{"compound": "clean (100) face of TiN versus amorphous Si3N4 carrying 4.3 NH2 and 4.3 NH groups per square nanometer", "system": "initial uptake of trihydrido(trimethylamine)aluminium with no inhibitor, precursor at 10 Pa", "method": "transition-state theory on optB88-vdW//r²SCAN+rVV10 (no better than guessing on published processes)", "remark": "r2SCAN+rVV10 missed its lab check on sticking probabilities; first steps on ideal surfaces, not a film's selectivity; one patch of a glass that a learned potential made; the slab has a lower form; this approach missed its lab check on selectivity; uptake on TiN(100) may be too high", "log₁₀(r(TiN(100))/r(Si3N4)), T = 150 °C": 0.0, "log₁₀(r(TiN(100))/r(Si3N4)), T = 250 °C": 0.0}